DFT results

Calculations on In on Si's site next to Sn on Si's site in diamond cubic Si in Fd-3m (charge 0, spin 1/2, about C3v symmetry, nucleus: In with 3 Si at 2.51 Å and 1 Sn at 2.80 Å, part of the defect, 2.8 Å from the atom with the most spin) with DD-PBE0 on HSE06 geometries (remark: the isotropic part lacks core polarization) yield an indium-115 isotropic HFC constant of -39.1 MHz and an axial component of the ¹¹⁵In hyperfine tensor, (A∥ − a_iso)/2 of 70.6 MHz. Calculations on a vacancy of In in bixbyite In2O3 in Ia-3 (charge +2, spin 3/2, on the In site with 6 O at a mean 2.19 Å, about C2 symmetry, nucleus: In with 6 O at 2.10 to 2.27 Å, 2.27 Å from the atom with the most spin, mean of 2 alike) with r²SCAN on HSE06 geometries (remark: a lower, rearranged state exists; the state is in doubt; the ground state is unsure; the isotropic part lacks core polarization) yield an indium-115 isotropic HFC constant of -42.5 MHz and an axial component of the ¹¹⁵In hyperfine tensor, (A∥ − a_iso)/2 of -0.52 MHz. With PBEsol on HSE06 geometries, we obtain for a vacancy of In in InGaZnO4 in P2/m (Ga and Zn ordered in rows, charge -2, spin 1/2, on the In site with 6 O at a mean 2.19 Å, about Cs symmetry, nucleus: In with 6 O at 2.11 to 2.29 Å, 3.97 Å from the atom with the most spin, mean of 2 alike) (remark: the isotropic part lacks core polarization) an indium-115 isotropic HFC constant of -15.2 MHz and an axial component of the ¹¹⁵In hyperfine tensor, (A∥ − a_iso)/2 of 0.13 MHz. With HSE06 hybrid DFT, we obtain for an indium–phosphorus divacancy (V(In)–V(P)) in zinc-blende InP (charge +1, spin 1/2, about Cs symmetry, nucleus: In with 4 P at 2.54 to 2.57 Å, 2.56 Å from the atom with the most spin) (remark: the isotropic part lacks core polarization) an indium-115 isotropic HFC constant of -102 MHz and an axial component of the ¹¹⁵In hyperfine tensor, (A∥ − a_iso)/2 of -1.84 MHz. With HSE06 hybrid DFT, we obtain for In on Hf's site in monoclinic HfO2 in P21/c (charge +1, spin 1, about C1 symmetry, nucleus: In with 7 O at 2.08 to 2.50 Å, part of the defect, 2.21 Å from the atom with the most spin) (remark: a lower, rearranged state exists; the isotropic part lacks core polarization) an indium-115 isotropic HFC constant of -105 MHz and an axial component of the ¹¹⁵In hyperfine tensor, (A∥ − a_iso)/2 of 1.61 MHz.